We ran DFT-PBEsol on tetragonal KBiO2 in P4mm and found that its electron effective mass is 0.37 m0.